With r²SCAN, we obtain for CaTeO4 (I41/a, #88) an energy separation ΔE to the next valence band of 0.00 eV. With r²SCAN, we obtain for Bi3BO6 (Pnma, #62) an energy separation ΔE to the next valence band of 0.03 eV. Calculations on CdMgS2 (P1, #1) with r²SCAN yield an energy separation ΔE to the next valence band of 0.07 eV. With r2SCAN+rVV10, we obtain for Ba2InSe4 (P-1) an energy separation ΔE to the next valence band of 0.00 eV. Calculations on C6H14N8NiO2 (P21/c, #14) with r2SCAN+rVV10 yield an energy separation ΔE to the next valence band of 0.00 eV. With r²SCAN, we obtain for W2TbLiO8 (P2/c, #13) an energy separation ΔE to the next valence band of 0.00 eV. With r2SCAN+rVV10, we obtain for VHTe2 (R3m, #160) an energy separation ΔE to the next valence band of 0.08 eV. With r2SCAN+rVV10, we obtain for Mg2Rb3Cl7 (I4/mmm, #139) an energy separation ΔE to the next valence band of 0.00 eV. With r2SCAN+rVV10, we obtain for CaAl2Te4 (I422) an energy separation ΔE to the next valence band of 0.00 eV. With r²SCAN, we obtain for NbON (C2/m, #12) an energy separation ΔE to the next valence band of 0.14 eV. With r2SCAN+rVV10, we obtain for C12H9NO3S2 (P-1, #2) an energy separation ΔE to the next valence band of 0.20 eV. Calculations on C3H8N2S2 (P21/c) with r2SCAN+rVV10 yield an energy separation ΔE to the next valence band of 0.00 eV. Calculations on MgNaAsO4 (I-4, #82) with r²SCAN yield an energy separation ΔE to the next valence band of 0.00 eV. Calculations on ZnTlKF6 (P-31c, #163) with r²SCAN yield an energy separation ΔE to the next valence band of 0.00 eV. Calculations on TiBaS3 (Cc, #9) with r²SCAN yield an energy separation ΔE to the next valence band of 0.19 eV. Calculations on Sr4Te3Se (P2/c) with r2SCAN+rVV10 yield an energy separation ΔE to the next valence band of 0.00 eV. With r2SCAN+rVV10, we obtain for KGeAs (P63mc, #186) an energy separation ΔE to the next valence band of 0.80 eV. Calculations on C7H7N3O3 (Pmn21, #31) with r2SCAN+rVV10 yield an energy separation ΔE to the next valence band of 0.00 eV. With r2SCAN+rVV10, we obtain for HgCu2Rb2Cl6 (C2/m, #12) an energy separation ΔE to the next valence band of 0.08 eV. With r²SCAN, we obtain for alpha-PbGe4O9 an energy separation ΔE to the next valence band of 0.00 eV. Calculations on AuBiTl2Cl6 (P1, #1) with r2SCAN+rVV10 yield an energy separation ΔE to the next valence band of 0.56 eV. With r2SCAN+rVV10, we obtain for C30H22N4O8 (P-1, #2) an energy separation ΔE to the next valence band of 0.10 eV. Calculations on Ti2Ca2O5Br2 (I4/mmm, #139) with r2SCAN+rVV10 yield an energy separation ΔE to the next valence band of 0.00 eV. Calculations on CuSCN (P63mc, #186) with r²SCAN yield an energy separation ΔE to the next valence band of 0.00 eV.